Simulation summary

formula & symmetry & case & method & result \\
\hline
Ta2Mo5 & R-3m & (10-11) surface, 11.4 Å film & r2SCAN+SOC & calculated electronic band gap 0.00 eV \\
chalcopyrite AgAlTe$_{2}$ & - & Bi substitutional on Ag (Bi$_{\mathrm{Ag}}$), 1-in-8 replacement & HSE & energy of substitution 2.14 eV \\
CoPt3 & P4/mmm & (110) surface, 3.8 Å film & GGA-PBEsol & calculated electronic band gap 0.00 eV \\
Ti2RuNiGe2 & Pmn21 & (100) surface, 7.6 Å film & HSE03 & average DOS within approximately ±0.2 eV of the Fermi level 0.546 states/eV per atom \\